Computed values

When an O atom (bonded to 1 In and 2 Ga; 2.70 Å from the defect) at an O vacancy holding one H (charge -1; as H on metal; the missing O was bonded to 1 In, 1 Ga and 1 Zn; nearest metals Zn at 1.6 Å, Ga at 2.1 Å, In at 2.7 Å, In at 3.6 Å and In at 3.7 Å) in low-density non-crystalline InGaZnO4 (mass density 5.24 g/cm³) is calculated with r2SCAN (remark: such values missed their lab check; a learned potential made the glass; metals trap two of the electrons, and in HSE06 such forms are almost never as stable as charge +1; includes a lasting rearrangement of the glass), the NQCC C_Q for ¹⁷O is 5.90 MHz and the EFG tensor asymmetry is 0.36.